B6N3As2P [P31m] by PET-OMat-S (machine-learned potential) -> Voigt–Reuss–Hill shear modulus 116.0 GPa, Hill-averaged Young's modulus 288.4 GPa, maximum zone-centre vibrational frequency of the computational cell 925.4 cm⁻¹, mixing enthalpy with respect to P3m1 B2NP and P3m1 B2NAs 0.119 meV/atom
Al4AsP3 [P-43m, no. 215] by GFN1-xTB (tight binding) -> Voigt–Reuss–Hill shear modulus 35.29 GPa, Hill-averaged Young's modulus 90.63 GPa, maximum zone-centre vibrational frequency of the computational cell 380.5 cm⁻¹, mixing enthalpy with respect to F-43m AlP and F-43m AlAs -21.69 meV/atom, isotropic Poisson ratio (VRH) 0.284, empirically predicted hardness H_V 5.329 GPa